Simulation summary

When EuRuTeO$_6$ (space group P$\bar{3}$1c) is calculated with DFT-r2SCAN, the resistivity × MFP, worst axis is 109 ×10⁻¹⁶ Ω m² and the charge-current spin polarization P$_j$ is 100 %.
When Pd2PtZn2 (space group Cmmm) is calculated with DFT-r2SCAN, the resistivity × MFP, worst axis is 13.0 ×10⁻¹⁶ Ω m².
We ran DFT-r2SCAN on Nb$_4$W$_2$Ga$_3$C$_3$ (space group C2/c) and found that its resistivity × MFP, worst axis is 44.5 ×10⁻¹⁶ Ω m².
When LaNb$_6$Sn$_5$ (space group R$\bar{3}$m) is calculated with DFT-r2SCAN, the resistivity × MFP, worst axis is 110 ×10⁻¹⁶ Ω m².
We ran DFT-r2SCAN on Ag$_6$(BO$_4$)(SO$_4$) (space group I4$_1$/amd) and found that its resistivity × MFP, worst axis is 108 ×10⁻¹⁶ Ω m².
We ran DFT-r2SCAN on Sc$_3$AgAu$_2$ (space group P$\bar{3}$m1) and found that its resistivity × MFP, worst axis is 13.9 ×10⁻¹⁶ Ω m².
We ran DFT-r2SCAN on FeRuRh$_2$ (space group I4/mmm) and found that its resistivity × MFP, worst axis is 11.6 ×10⁻¹⁶ Ω m².
When Ba$_2$Mg$_6$AgAl (space group R$\bar{3}$m) is calculated with DFT-r2SCAN, the resistivity × MFP, worst axis is 46.5 ×10⁻¹⁶ Ω m².
We ran DFT-r2SCAN on MnRh3Zn2 (space group Cmmm) and found that its resistivity × MFP, worst axis is 21.5 ×10⁻¹⁶ Ω m².
When Sc$_2$Co$_2$Si (space group C2/c) is calculated with DFT-r2SCAN, the resistivity × MFP, worst axis is 53.6 ×10⁻¹⁶ Ω m².
When Hf$_2$CrIn (space group P4/mmm) is calculated with DFT-r2SCAN, the resistivity × MFP, worst axis is 54.7 ×10⁻¹⁶ Ω m².
We ran DFT-r2SCAN on Hf$_4$ZrZn (space group P4/mmm) and found that its resistivity × MFP, worst axis is 20.4 ×10⁻¹⁶ Ω m².